r2SCAN+SOC predicts that a (110)-oriented slab of GaP (roughly 10 Å in thickness, outermost P sites occupied by Sb) has an ionization potential of 4.24 eV.

vdW-DF-C09 predicts that Mo substituting for Ti in Ti2CGe MAX phase in P63/mmc (1 in 16) has a density of states within about 0.4 eV of the Fermi level of 0.442 states/eV per atom.

r2SCAN+rVV10 predicts that a sheet of MoO3-II in P21/m (3 layers) has a cleavage energy of 0.42 J/m².

rVV10 gives TeSe5 in #5 a transverse speed of sound in a polycrystal of 1.670 km/s and an elastic Debye temperature of 181.8 K.